At the HLE16 level, a Cd3S2Se(10-10) slab [P6_3mc] (7.3 Å film) shows an ionization potential (IP) of 7.18 eV.
According to PBEsol, Y2Sc3GaN6 [C2/m] has a calculated direct gap Eg,dir of 0.469 eV.